Calculated properties

## gaseous GaMe(NMe3), name: methyl(trimethylamine)gallium
G0W0@ωB97X-D3(BJ)//ωB97X-D3(BJ) results
binding energy of occupied level 1, counted from the highest, with levels of like energy grouped: 6.9 eV

## a free-standing (011) film of 8 cation layers cut from polar orthorhombic (Pca21) Hf0.5Zr0.5O2, polar axis c, Hf and Zr in alternate planes, with 2 × (F⁻ added on the positive face and O replaced by F on the negative face) per 37 Å² cell
r2SCAN+rVV10 results
remark: not checked against measurements; it may have no barrier to the lower form; only metastable; the k-mesh can miss a band edge
electron affinity of the P+ face measured from the bulk E$_C$: 1.62 eV
depth of the bulk conduction band minimum below the vacuum level of the negative polar face: 1.39 eV

## a Si dangling bond (backed by three Si) near the interface of HfSiO4 on Si(001), 0.6 Å into the Si from interface 1, the upper (001) face of Si against HfSiO4, total charge 0, reaction: Si-H + HF → Si-F + H2
RPBE + transition-state theory with a kT/h prefactor results
remark: one path at one site in one model; not checked against measurements
log₁₀ of the forward reaction rate (s⁻¹) including zero-point energy at 125 °C: 0.2
log₁₀ of the forward reaction rate (s⁻¹) including zero-point energy at 400 °C: 5.6
log10 of the ZPE-corrected reverse rate constant in s⁻¹ at 125 °C: -4.9
log10 of the ZPE-corrected reverse rate constant in s⁻¹ at 400 °C: 2.6

## gaseous 2-C5F8, name: octafluoro-2-pentyne
G0W0@ωB97X-D3(BJ)//ωB97X-D3(BJ) results
remark: not checked against measurements
binding energy of occupied level 8, counted from the highest, with levels of like energy grouped: 20.1 eV
binding energy of occupied level 9, counted from the highest, with levels of like energy grouped: 20.4 eV
binding energy of occupied level 10, counted from the highest, with levels of like energy grouped: 21.2 eV
binding energy of occupied level 11, counted from the highest, with levels of like energy grouped: 21.5 eV
binding energy of occupied level 12, counted from the highest, with levels of like energy grouped: 22.0 eV
binding energy of occupied level 13, counted from the highest, with levels of like energy grouped: 23.7 eV

## the aqueous oxidation of the Si-Si bond of SiH(NH2)2-SiH3 (a cluster model of silicon-rich nitride) by H2O2, 3 further explicit waters, etchant at 1 mol/L, an alternative to the lowest path found, multistep oxidation
ωB97M-V/SMD//B3LYP-D4 results
remark: this method missed its lab check
Δ‡G at 25 °C (greatest increase from the reactants or any preceding local minimum): 70.9 kJ mol⁻¹

## H/Si$_{0.5}$Ge$_{0.5}$(100)-(2×1) at a coverage of one H on each dimer atom, etch step (*Ge)(*Si)GeF2 + HF(g) → (*Si)GeF3 + *GeH (HF breaking the Ge-Ge back bond; once the site has reacted with 1 HF), at the Ge that starts bonded to F at 1.75, F at 1.77, Si at 2.39 and Ge at 2.43 Å, whose 2.43 Å bond breaks, 1.22 nm² cell
HSE06-D3(BJ)//r2SCAN+rVV10 results
remark: not checked against measurements; one random arrangement of the alloy
adsorption energy E$_{ads}$ before reaction (negative = exothermic): -0.40 eV
energy of reaction (infinitely separated reactants to product): 0.13 eV

## the reaction ZrCp2Cl2* + AlCl2* → ZrCp2Cl* + AlCl3* on Al-terminated D023-ZrAl3(110)
harmonic transition-state theory on r2SCAN+rVV10//rev-vdW-DF2 results
remark: the same calculation in rev-vdW-DF2 missed its lab check on barriers; a lower minimum lies just before the saddle
200 °C forward rate constant per site at unit coverages, log10(k/s⁻¹): 13.0
300 °C forward rate constant per site at unit coverages, log10(k/s⁻¹): 13.1
400 °C forward rate constant per site at unit coverages, log10(k/s⁻¹): 13.1

## wurtzite ZnO, complex formed by F replacing O and a Zn vacancy (F$_\text{O}$–V$_\text{Zn}$), net spin 2 μB at charge +1 and 1 μB at charge 0
HISS results
remark: such values missed their lab check
E(q = +1, R$_{eq}$ of q = 0) − E(q = +1, R$_{eq}$ of q = +1): 0.93 eV
HR factor, q = +1, starting at the q = 0 geometry: 30
effective phonon energy ħΩ in charge state +1, along the +1/0 configuration coordinate: 27 meV
E(q = 0, R$_{eq}$ of q = +1) − E(q = 0, R$_{eq}$ of q = 0): 1.09 eV
HR factor, q = 0, starting at the q = +1 geometry: 30
effective phonon energy ħΩ in charge state 0, along the +1/0 configuration coordinate: 32 meV

## gas-phase ligand exchange Pt(CH3)3Cp + AlCl3 → Pt(CH3)2CpCl + Al(CH3)Cl2
r2SCAN-D4//ωB97X-D3(BJ) results
remark: not checked against measurements
Δ$_r$H(298 K): 67.3 kJ mol⁻¹

## decomposition of surface-bound Rh(CH$_2$CHCH$_2$)$_3$ to surface-bound Rh(CH$_2$CHCH$_2$)$_2$(CH$_2$CHCH) and H on Rh(111) with 3.8 coadsorbed NH per nm², 1.57 nm² cell
harmonic transition-state theory on rev-vdW-DF2 results
remark: this method missed its lab check on clean surfaces' barriers; may be too fast, as any rise to the separated fragments isn't counted
200 °C forward rate constant, log10(k/s⁻¹): 4.9
300 °C forward rate constant, log10(k/s⁻¹): 6.4
400 °C forward rate constant, log10(k/s⁻¹): 7.5

## amorphous In-Ga-Zn-O (In:Ga:Zn = 1:4:1), O atom (neighbours Ga at 1.80 Å (which has 4 O), Zn at 1.91 Å (4 O), In at 2.39 Å (5 O)), defect-free, quenched sample 8, 1 eV broadening, energy scale calibrated to ZnO's measured peak
r2SCAN with a full core hole results
remark: not checked against measurements; a learned potential made the glass
O K-edge XANES peak height (absolute cross section, peak 1 of 5): 0.94 Mb
O K-edge absorption cross section at the 2nd of 5 peaks: 0.94 Mb
O K-edge absorption cross section at the 3rd of 5 peaks: 0.67 Mb
photoabsorption cross-section σ at O K-edge peak 4 of 5: 0.44 Mb
photoabsorption cross-section σ at O K-edge peak 5 of 5: 0.42 Mb

## In-site-doped InSb (F-43m) with 9.0×10²⁰ Be atoms per cm³ (6.25% of that sublattice), periodic array of neutral dopants, at the undoped r2SCAN+rVV10 lattice, no spin-orbit coupling
LAK on r2SCAN geometries results
remark: not checked against measurements
shift of the valence band maximum on doping, referenced to the host atomic cores: 0.061 eV
spectral weight retained by the valence band edge: 97 %
Be contribution to the valence band maximum: 0.7 %
shift of the conduction band minimum on doping, referenced to the host atomic cores: 0.087 eV
retained spectral weight at the conduction band minimum (CBM): 99 %
proportion of the CBM wavefunction residing on Be: 2.0 %

## HN(CH$_3$)$_2$ on Al-terminated Ni$_2$Al$_3$(10$\bar{1}$1)
detailed balance with unit sticking on optB88-vdW//rev-vdW-DF2 results
remark: the same calculation in rev-vdW-DF2 missed its lab check on binding energies
log10(k$_{des}$/s⁻¹) at 200 °C: 3.4
log10(k$_{des}$/s⁻¹) at 300 °C: 5.7
log10(k$_{des}$/s⁻¹) at 400 °C: 7.3

## Ga$_2$SeTe (GaSe structure) bilayer, layers ordered Se-Ga-Ga-Te then Te-Ga-Ga-Se going up, under AbbA BccB → AbbA CaaC sliding, sites lettered from the bottom, anions in capitals
DFT (LDA) results
remark: not checked against measurements
2D elastic stiffness c$_{11}$ (single layer): 71.2 N/m
2D elastic stiffness c$_{12}$ (single layer): 16.0 N/m

## gaseous InCl2(dmp), name: dichloro(3-dimethylaminopropyl)indium
binary-encounter-Bethe (BEB) theory on G0W0 levels//ωB97X-D3(BJ) results
remark: this method missed its lab check
maximum total electron-impact ionization cross section: 27.5 Å²

## diffusion of V_O along the (101) twin interface in monoclinic-phase HfO$_2$, charge 0
DFT-r2SCAN results
remark: this method missed its lab check; not relaxed in its magnetic state
energy change on moving the defect from bulk HfO$_2$ to the boundary (negative if energetically favourable): -0.83 eV

## zircon (ZrSiO$_4$), Ta at an interstitial site (Ta$_\text{i}$)
DFT-HSE06 results
remark: a lower state may be missing; spin-orbit coupling matters here, and is left out; less sure for a partly filled d or f shell; the carriers may be the host's own; a charge may not be stable; the host's gap may be too narrow; this method missed its lab check
E(3-/2-) - E$_{VBM}$: 6.03 eV
E$_{CBM}$ - E(3-/2-): 0.43 eV

## silicon-doped InAlP$_2$ (P-4m2) containing 6.8×10²⁰ cm⁻³ of substitutional Si_Al (6.25% of that sublattice), ordered alloy, periodic array of neutral dopants, at the undoped r2SCAN lattice, no spin-orbit coupling
LAK on r2SCAN geometries results
remark: not checked against measurements
shift of the valence band maximum on doping, referenced to the host atomic cores: -0.028 eV
spectral weight retained by the valence band edge: 99 %
Si contribution to the valence band maximum: 0.3 %
shift of the conduction band minimum on doping, referenced to the host atomic cores: -0.049 eV
retained spectral weight at the conduction band minimum (CBM): 97 %
proportion of the CBM wavefunction residing on Si: 3.3 %

## interstitial H near the SiO$_2$/Si$_{0.75}$Ge$_{0.25}$(001) interface, with the Si$_{0.75}$Ge$_{0.25}$ strained to Si, 1.0 Å into the amorphous SiO2 from interface 2, bonded to 1 O at charge +1, bonded to 1 Si at charge -1
DFT-HSE06 results
remark: one site in one model; a metastable level; its rebonding leaves an atom further out short of a bond; this method missed its lab check
thermodynamic charge-state transition energy (+1/0) from the valence band top of Si$_{0.75}$Ge$_{0.25}$: 0.68 eV
conduction band minimum of Si$_{0.75}$Ge$_{0.25}$ minus the (+1/0) charge transition level: 0.23 eV
(+1/0) charge transition level above the VBM of amorphous SiO$_2$: 5.00 eV
E$_C$ − E$_t$ (+1/0, a-SiO$_2$): 2.47 eV
thermodynamic charge-state transition energy (0/-1) from the valence band top of Si$_{0.75}$Ge$_{0.25}$: 0.65 eV
conduction band minimum of Si$_{0.75}$Ge$_{0.25}$ minus the (0/-1) charge transition level: 0.26 eV

## NH2 on Te's site in free-standing monolayer 2H-MoTe2
dielectric-dependent range-separated hybrid r2SCAN results
most positive stable charge state: 1 e
lowest stable charge state: -1 e

## adsorbed SiI$_3$ on the Ni-terminated δ-phase Ni$_2$Si(100) slab (lattice parameters b < a < c) with a preadsorbed Si coverage of 13.4 nm⁻², 1.05 nm² cell
r2SCAN+rVV10//rev-vdW-DF2 results
remark: the same calculation in rev-vdW-DF2 missed its lab check on clean surfaces; the surface itself rearranges; an adsorbed state may be short-lived
change in adsorption energy relative to the clean surface (positive = weaker binding): 1.27 eV

## wurtzite GaN (space group P6$_3$mc, hexagonal), complex formed by As replacing N and Mn replacing Ga (As$_\text{N}$–Mn$_\text{Ga}$), charge +2, spin 1, about C3v symmetry, nucleus: Mn with 3 N at 1.80 to 1.81 Å and 1 As at 2.23 Å, part of the defect and with the most spin
PBEsol on HSE06 geometries results
remark: transition-metal guests' couplings missed their lab check; the orbital term is left out, and may be large
isotropic ⁵⁵Mn HFC a$_{iso}$: -67.8 MHz
⁵⁵Mn dipolar HFC constant (A∥ − A$_{iso}$)/2: 41.7 MHz

## reaction Sc(Me-amd)Cp2(g) + 2 SiHCl3(g) → ScSi(s) + SiCl4(g) + 5/2 CpH(g) + 1/4 C2H2(g) + HCN(g) + 5/4 H2(g) + 1/2 N2(g) + 2 HCl(g), Me-amd: N,N'-dimethylacetamidinate
r2SCAN+rVV10//rev-vdW-DF2 results
remark: this method missed its lab check, putting depositions too far uphill
electronic energy change of the reaction, ΔE: 8.21 eV
reaction free energy at 200 °C with each gas at 1 bar: 4.04 eV
reaction free energy at 300 °C with each gas at 1 bar: 3.29 eV
reaction free energy at 400 °C with each gas at 1 bar: 2.55 eV

## SiO$_2$ on fully strained Si$_{0.5}$Ge$_{0.5}$(001) (a$_∥$ = a_Si), Si dangling bond (backed by two Si and one Ge, a model of the Pb1 centre) near the interface, 1.0 Å into the Si0.5Ge0.5 from interface 1, total charge 0, reaction: Si• + NH3 → Si-NH2 + H
r2SCAN+rVV10 + transition-state theory with a kT/h prefactor results
remark: one path at one site in one model; the bonds that change differ from those named; the released atom ends up bonded, not free; not checked against measurements
log₁₀ of the forward reaction rate (s⁻¹) including zero-point energy at 125 °C: -5.9
log₁₀ of the forward reaction rate (s⁻¹) including zero-point energy at 400 °C: 2.0

## antiparallel PbCl$_2$ bilayer (CdI$_2$ structure type) for the AbC AcB-to-AbC BaC sliding transition, sites lettered from the bottom, anions in capitals
r2SCAN+rVV10 results
remark: not checked against measurements
line energy of a shear domain wall in the Frenkel-Kontorova model: 0.456 eV/nm
tensile domain wall energy (Frenkel-Kontorova model): 0.750 eV/nm
domain wall (DW) width (tensile type, Frenkel-Kontorova estimate): 3.08 nm

## Fe on Ga's site with added H near the interface of amorphous SiO2 on amorphous InGaZnO4, 2.6 Å into the amorphous InGaZnO4 from interface 1
HISS results
remark: one site in one model; not checked against measurements
passivation reaction energy referenced to H$_2$ molecules, with the Fermi level at mid-gap of amorphous InGaZnO$_4$ (negative = exothermic): -2.07 eV

## amorphous In-Ga-O with In:Ga = 2:1, O atom (bonded to 3 In and 1 Ga; 2.92 Å from the defect) at interstitial H (charge -1; as H on metal; nearest metals In at 1.8 Å, Ga at 2.5 Å, Ga at 2.8 Å, Ga at 2.9 Å and Ga at 3.0 Å)
LAK on r2SCAN geometries results
remark: such values missed their lab check; a learned potential made the glass; usually not the lowest form at this charge; includes a lasting rearrangement of the glass
¹⁷O NMR quadrupolar coupling parameter C_Q: -2.13 MHz

## bare Au(111) surface, ordered monolayer of the carboxylic acid C12H22O2 (R-COOH → RCOO* + ½ H2, R = undec-10-enyl), 4.58 molecules per nm², 1 per cell
rev-vdW-DF2 results
remark: this kind of calculation missed its lab check; such changes were mostly too negative; without the herringbone reconstruction
coating-induced work function change: -0.61 eV

## H-terminated diamond(100)-(2×1) with one H per dimer atom, etch step (*C)2(*CH)CH + Cl(g) → (*C)2(*CH)C• + HCl(g) (Cl• taking H), 1.01 nm² cell
r2SCAN+rVV10 results
remark: the gas has taken charge in one state, which semilocal DFT tends to put too low; without the halogen atom's spin-orbit coupling
zero-point correction to the adsorption energy before reaction: -0.04 eV

## amorphous Ga-Zn oxide (Ga:Zn = 2:1), O atom (bonded to 3 Ga and 1 Zn; 3.59 Å from the defect) at an O vacancy (charge +2; the missing O was bonded to 3 Ga; nearest metals Ga at 2.7 Å, Ga at 2.7 Å, Ga at 3.3 Å, Zn at 3.3 Å and Ga at 3.3 Å)
HSE06 on r2SCAN geometries results
remark: such values missed their lab check; a learned potential made the glass
¹⁷O NMR quadrupolar coupling parameter C_Q: 4.79 MHz

## Si(100)-(2×1), with one H on each dimer atom, band of the scissor of CH2 bonded to C and N (mixed with the antisymmetric deformation of CH3 bonded to C; one mode per cell) at the reacting site after the step Si-H* + Hf(NEtMe)4 → Si-NEtMe* + HfH(NEtMe)3, 1.2 nm² cell
rev-vdW-DF2 results
remark: not checked against measurements; the product may have lower forms
IR band intensity per simulation cell (electric field along the surface normal): 0.3 km/mol

## zinc-blende GaSb (space group F-43m), Mn on Ga's site, in its lowest form at each charge
DFT-r2SCAN results
remark: not checked against measurements
one third of the trace of the isotropic elastic dipole tensor, Tr(P)/3, in the -1 charge state with the Fermi energy at the valence-band edge (positive if the defect expands the lattice): 1.0 eV